Computed values

Crystal, Space group, System, Theory, Remark, Result, experimental value
AuNi2Si, I4/mcm, -, r2SCAN, -, basal-plane resistivity due to electron-phonon scattering at 300 K 22.31 micro-ohm cm; phonon-limited resistivity along the c axis at 300 K 14.07 micro-ohm cm; total EPC strength λ 0.319; electron mean free path (EMFP) at 300 K 6.291 nm, -
ZnIn3AsS4, "P1, No. 1", -, PBEsol+D3, -, hole effective mass mh* harmonically averaged over directions 0.349 m_e, -
Bi3O4Br, "P4/mmm, No. 123", -, HSE06, -, calculated Eg (direct) 2.633 eV, -
Mg2Ni3PdAl2, "I4mm, No. 107", -, HSE06, -, formation energy from the elements -0.59 eV per atom, -
MoRu3, "P63/mmc, No. 194", -, r2SCAN+rVV10, -, V/N 13.9 A^3/atom, -
Al2PSb, "R3m, No. 160", -4.5% biaxial strain in the (10-10) plane, r2SCAN, -, strain energy per atom 47.42 meV per atom; average in-plane stress (tensile positive) -7.059 GPa, -
InAl2P2Sb, Cm, -, MS-B86bl, -, calculated Eg (direct) 1.387 eV, -
Cd3MnSe4, "R3m, No. 160", -, PBEsol+SOC, not the ground state, largest single-site spin moment (m_max) 4.333 μB; maximum absolute site-resolved orbital moment m_orb 0.010 μB, -
CsRbCa2AsSb, "P4mm, No. 99", -, r2SCAN, -, softest optical mode frequency at q = 0 (negative if unstable) 40.76 cm⁻¹; average electronic part of the relative permittivity 5.424; directionally averaged long-wavelength refractive index 2.329; birefringence (ne − no) -0.100, -
LaYCo, Immm, -, optB88-vdW, -, electronic density of states near the Fermi level (within about 0.2 eV) 0.943 states/eV per atom, -
Cu3Si, "Pm-3m, No. 221", -, PBEsol, -, ρ(300 K) 5.2 micro-ohm cm, "Cu3Si (phase not stated): resistivity 53 μΩ cm (film, 293 K)"
Cd2MgZn3S6, P1, -, HSE06, -, calculated energy band gap 2.98 eV, -